With DFT (LDA), we obtain for Al1 Mn3 Zn2 (Cmmm) a net moment of 1.34 μB per atom.